* calcium lutetium ruthenium boride CaLuRu2B4 [P21/m]: r²SCAN atomic volume 12.2 Å³/atom